crystal, symmetry, case, method, remark, surface formation energy [J/m2]
Nb5Pd4Au (110), #123, 3.9 Å slab, GGA-PBEsol, -, 2.30
Ge2Sb2SeTe4 (010), #8, 5.9 Å slab, DFT-LDA, doubtful: it includes the strain energy of another functional's geometry, 0.27
Mg3PdAu (110), #63, 9.0 Å slab, GGA-PBEsol, -, 1.15
TaW2Mo8, C2/m, "(110) surface, 12.4 Å film", MACE-MPA-0 (machine-learned potential), -, 3.27
K2MgSnTe4, I-42m, "(100) surface, 8.6 Å film", r²SCAN, -, 0.19
Fe4Pt3Pd2 (001), #12, 7.7 Å slab, MACE-MPA-0 (machine-learned potential), -, 1.97
Y3Ge2, P4/mbm, "(101) surface, 7.3 Å film", r2SCAN+SOC, doubtful: it includes the strain energy of another functional's geometry, 1.44
SrPdP, P213, "(001) surface, 9.5 Å film", r2SCAN+SOC, doubtful: it includes the strain energy of another functional's geometry, 1.00
hexagonal Ti3Sn (10-11), -, 6.9 Å slab, HISS, doubtful: it includes the strain energy of another functional's geometry, 2.05
SrMgAu5 (100), #119, 14.3 Å slab, r2SCAN+SOC, doubtful: it includes the strain energy of another functional's geometry, 0.99
SrAg2GaSi, I4mm, "(100) surface, 8.9 Å film", vdW-DF2, doubtful: it includes the strain energy of another functional's geometry, 0.79
Ba7Sb4O (010), #12, 8.5 Å slab, r²SCAN, -, 0.47
Y5CuIn4 (110), #123, 4.9 Å slab, vdW-DF2, doubtful: it includes the strain energy of another functional's geometry, 0.73
Rb2LiAlH6 (110), #225, 5.6 Å slab, r²SCAN, -, 0.37
BeHg4Te5 (010), #8, 6.7 Å slab, r²SCAN, -, 0.18
KAg3Te2 (110), #12, 13.0 Å slab, MS-B86bl, doubtful: it includes the strain energy of another functional's geometry, 0.18
TiVAl2 (110), #123, 5.8 Å slab, r²SCAN, doubtful, 1.72
PtPd2Te3Se3, P3m1, "(11-20) surface, 5.9 Å film", PET-OMat-S (machine-learned potential), -, 0.55
Co2Ag3Al3, Cm, "(010) surface, 7.2 Å film", HSE, doubtful: it includes the strain energy of another functional's geometry, 1.33
ordered In0.2Ga0.8As0.4Sb0.6 (11-20), #160, 6.4 Å slab, HSE, doubtful: it includes the strain energy of another functional's geometry, 0.55
NbCu2 (11-20), #191, 10.6 Å slab, PET-OMAD-S (machine-learned potential), -, 2.04
Pt2Pd7, P-62m, "(10-10) surface, 19.7 Å film", r²SCAN, -, 1.59
Pd3Cu2In (010), #65, 6.2 Å slab, r²SCAN, -, 1.27
MgZrRh (001), #62, 8.2 Å slab, r2SCAN+rVV10, doubtful: it includes the strain energy of another functional's geometry, 1.96
MgCu2, P63/mmc, "(10-10) surface, 4.3 Å film", EAM (force field), -, 0.96
CaInO2Cl (100), #12, 21.6 Å slab, MACE-MPA-0+D3(BJ) (machine-learned potential), -, 0.84
PrZnSbO (100), #129, 8.2 Å slab, GGA-PBEsol, -, 0.73
Ag2CdGeSe3Te (010), #8, 8.4 Å slab, HSE, -, 0.28
Nb3W2Mo4 (10-10), #164, 3.9 Å slab, PET-MAD-S 1.6 (machine-learned potential), -, 3.09
ordered Mg0.4Cd0.6Te (100), #119, 6.9 Å slab, GGA-PBEsol, -, 0.33
ordered HgS0.5Se0.5 (110), #122, 6.4 Å slab, r2SCAN+rVV10, -, 0.36
LaCoAl (100), #57, 11.1 Å slab, r2SCAN+rVV10, -, 0.88